A surface Hf atom (bonded to 6 O, and to O of the adsorbate; 1.6 Å below the adsorbate-free surface's top heavy atom; one of 3 alike) beside intact adsorbed Mo(CO)6 on HfO2(-111) (monoclinic, hydroxylated, 2.3 terminal OH nm⁻² + 2.3 bridging OH nm⁻²) (coverage 0.76 × 10¹⁴ cm⁻²) was studied in r2SCAN ΔSCF on r2SCAN+rVV10 geometries (remark: its lab check passed, but had no case like this; a bond of the surface opens; less sure for a transition metal in a compound), where its core-level Hf 4f7/2 binding-energy shift (relative to the substrate's own line) equals 0.08 eV, its initial-state part of the Hf 4f7/2 shift (relative to the substrate's own line) equals 0.06 eV and its final-state (screening) part of the Hf 4f7/2 shift (relative to the substrate's own line) equals 0.02 eV.